Calculated properties

At the PBEsol level, ZnAs2 (space group I4_122, no. 98) shows an elastic constant C44 of 43.27 GPa and a Poisson's ratio (Hill average) of 0.266.
At the r2SCAN level, HfTiFe3As2 (space group R3m, no. 160) (2 + 2 superlattice) shows a volume of 13.6 Å³ per atom.
According to HSE06, InSnCu2 (space group P-3m1, no. 164) (2 + 2 superlattice) has a computed band gap of 0.00 eV.
At the r2SCAN level, MoWRhCo (space group Pmmm) (1 + 1 superlattice) shows a mean distance from Mo to its 12 nearest neighbours of 2.685 Å.
At the MACE-MPA-0 (machine-learned potential) level, LiHg2InSe2S2 (space group C2, no. 5) (1 + 1 superlattice) shows a shear modulus (Hill average) of 14.71 GPa, a Young's modulus (Hill average) of 38.90 GPa, a highest zone-centre vibration of the computed cell of 342.2 cm⁻¹, a Poisson's ratio (Hill average) of 0.322, a longitudinal speed of sound in a polycrystal of 3.120 km/s and a transverse speed of sound in a polycrystal of 1.599 km/s.
According to AM05, AgAl2S3Br (space group Cm, no. 8) has a mean electron effective mass of 0.26 electron masses.
At the SevenNet-l3i5 (machine-learned potential) level, LaRh2Si2O (space group I4/mmm, no. 139) shows an elastic constant C44 of 25.13 GPa, a highest zone-centre vibration of the computed cell of 440.7 cm⁻¹, a Poisson's ratio (Hill average) of 0.421, a longitudinal speed of sound in a polycrystal of 5.220 km/s, a transverse speed of sound in a polycrystal of 1.932 km/s and an elastic Debye temperature of 256.2 K.
According to PBEsol, LaScAg2Cd2P4 (space group P3m1, no. 156) (1 + 1 superlattice) has a formation energy of -0.62 eV per atom.
At the r²SCAN+D3(BJ) level, 2H-NbS2 (space group P6_3/mmc, no. 194) shows a density of 4.532 g/cm³, a mean distance to the nearest neighbour of 2.472 Å, a lattice constant a of 3.334 Å, a lattice constant c of 11.96 Å and a mean distance from Nb to its 6 nearest neighbours of 2.472 Å. Experiment gives it a density of 4.41 g/cm³ (hexagonal) and a = 3.31 Å (2H).
At the PBEsol level, CuBSeS (space group I2_12_12_1, no. 24) (1 + 1 superlattice) shows a longitudinal speed of sound in a polycrystal of 6.094 km/s, a transverse speed of sound in a polycrystal of 3.350 km/s and an elastic Debye temperature of 449.7 K.
According to PBEsol, PtPdSi (space group P4/nmm, no. 129) has a volume of 14.8 Å³ per atom.
According to r2SCAN, CsSbTe2 (space group R3m) has a formation energy of -0.61 eV per atom.
At the HSE06 level, Cu2AlGaS4 (space group I-4) (1 + 1 superlattice) shows a volume of 18.8 Å³ per atom.
According to r²SCAN+rVV10, MnSeS (space group P3m1, no. 156) (3 + 3 superlattice) has a formation energy of -0.76 eV per atom.
According to optB88-vdW, MgHgCd2Se4 (space group P222_1, no. 17) (2 + 2 superlattice) has a hole mass (harmonic mean over directions) of 0.170 m_e.
According to RPA@r²SCAN, VRh (space group Cmmm, no. 65) has a formation energy of -0.45 eV per atom.
At the PBEsol level, BaSrNi6 (space group R-3m, no. 166) (2 + 2 superlattice) shows a formation energy of -0.01 eV per atom.
According to r2SCAN, Ti3Ge (space group Pm-3n) has a lattice constant a of 5.037 Å, a density of 5.619 g/cm³, a mean distance to the nearest neighbour of 2.593 Å and a mean distance from Ti to its 14 nearest neighbours of 2.927 Å.
According to r2SCAN, MgZnSbN3 (space group Cm, no. 8) (2 + 2 superlattice) has a volume of 13.2 Å³ per atom.
According to LDA, BiInO3 (space group P63/mmc) has a computed band gap of 1.09 eV.
At the SevenNet-l3i5 (machine-learned potential) level, SrIrRhB2 (space group P2/c, no. 13) (2 + 2 superlattice) shows a volume of 15.6 Å³ per atom.
According to PBEsol, Cs2LaScCd2S6 (space group C2/m, no. 12) (1 + 1 superlattice) (remark: doubtful: two programs disagree under PBEsol) has a hole mass (harmonic mean over directions) of 1.036 m_e.
According to MACE-MPA-0 (machine-learned potential), Ba2ZrNbO6 (space group Pmma, no. 51) (2 + 2 superlattice) has a bulk modulus of 153 GPa.
According to optPBE-vdW, Ga2TeS (space group P63mc) has a hole mass (harmonic mean over directions) of 0.302 m_e.